DFT (r2SCAN) run on B2 cesium chloride(110) slab, 5.7 Å slab finished: E_vac − E_CBM = 0.5 eV
DFT-PBE run on hexagonal TiAs (titanium arsenide) (P63/mmc), (11-20) slab, 5.4 Å slab finished: density of states N(E) averaged over approximately EF ± 0.4 eV = 0.716 states/eV per atom
DFT-PBEsol run on beta-silicon nitride, neutral vacant N site (site 1 of 2), 28 atoms/cell finished: net magnetic moment of the simulation cell (spin only) = 1 Bohr magnetons, largest single-site spin moment (m_max) = 0.049 Bohr magnetons
DFT (LDA) run on rhombohedral SnSi3 (R-3m), neutral vacant Si site (next to 3 Si and 1 Sn), 32 atoms/cell (remark: doubtful: a label or description may not fit the structure that was computed) finished: density of states N(E) averaged over approximately EF ± 0.4 eV = 0.166 states/eV per atom
DFT-PBEsol run on PtNiSi (I-4m2), (100) surface, 5.8 Å film finished: density of states N(E) averaged over approximately EF ± 0.2 eV = 0.298 states/eV per atom
HSE06@PBE run on ZrPCl (P3m1) finished: calculated band gap = 2.5 eV
optB86b-vdW run on hcp Pd (P63/mmc), (0001) surface, 9.1 Å film finished: surface energy σ = 1.7 J m-2 [observed: Pd (fcc, Fm-3m): mean surface energy = 2.1 J/m²]
DFT-PBE run on monoclinic Hf3ZrO8 (P2/m), neutral antisite Zr on the Hf sublattice (site 2 of 2), 24-atom supercell, referenced to the pure elements (remark: doubtful) finished: formation energy = 0.4 eV
WC run on L10 NiFe(110) slab (P4/mmm), 7.0 Å slab (remark: doubtful) finished: spin polarisation near the Fermi level = -61.88 %
DFT (LDA) run on trigonal HfSTe (P3m1), Bi substituting for Te, 1 out of 9 finished: density of states N(E) averaged over approximately EF ± 0.4 eV = 0.301 states/eV per atom
PBE+D3(BJ) run on trigonal Pt3SSe5 (P3m1) finished: density of states N(E) averaged over approximately EF ± 0.4 eV = 0.241 states/eV per atom
DFT-PBEsol run on rhombohedral LaAlO3 (R-3c) finished: E_form = -3.5 eV per atom [observed: formation enthalpy = -3588 kJ/mol for La2Al2O6 (298 K)]
PBE+D4 run on CdZnTe2 (P3m1), (11-20) surface, 6.8 Å film finished: surface energy σ = 0.3 J m-2
AM05 run on HfZr, thin film exposing the (11-20) face, around 10 angstroms thick, outermost hafnium swapped out for lithium finished: density of states N(E) averaged over approximately EF ± 0.2 eV = 1.122 states/eV per atom
WC run on fcc aluminum(110) slab, 14.2 Å slab finished: surface energy σ = 1.1 J m-2 [observed: Al (Fm-3m): mean surface energy = 1.1 J/m² (300 K, approximate)]
DFT-PBEsol run on rhombohedral NaLiTiMoO6 (R3) finished: calculated band gap = 2.4 eV